Crystal	Method	Remark	BDE(0 K) [eV]
gas-phase dissociation As(vinyl)2 → As(vinyl) + C2H3	ωB97M-V//ωB97X-D3(BJ)	not checked against measurements	3.08
gas-phase dissociation ZnEt2(AsH3) → ZnEt2 + AsH3	PBE0-D3(BJ)//ωB97X-D3(BJ)	not checked against measurements	0.13
gas-phase dissociation PH2(NEtMe) → PH2 + NEtMe	B2GP-PLYP-D3(BJ)//ωB97X-D3(BJ)	not checked against measurements	2.73
the gas-phase dissociation GaH(OiPr) → GaH + OiPr	B2GP-PLYP-D3(BJ)//ωB97X-D3(BJ)	not checked against measurements	2.51
RuF(NH2) → Ru(NH2) + F (gas phase)	CCSD(T)//ωB97X-D3(BJ)	not checked against measurements	5.12
I atom loss from gaseous SnF$_2$I to form SnF$_2$	ωB97M-V//ωB97X-D3(BJ)	not checked against measurements	0.44
the gas-phase dissociation SnH2(OMe)2 → SnH(OMe)2 + H	r2SCAN-D4//ωB97X-D3(BJ)	not checked against measurements	2.89
Cl atom loss from gaseous AsCl$_2$Br to form AsClBr	CCSD(T)//ωB97X-D3(BJ)	not checked against measurements	3.08